Calculated properties

Formula  Space group  System  Method  Calculated energy band gap [eV]
CrV3P4  Pm  +2% biaxial strain in the (001) plane  r2SCAN+rVV10  0.00
potassium gallium arsenide K2Ga2As3  P2_1/c, No. 14  uniaxially strained by +0.75% along [100]  HSE06 hybrid DFT  1.80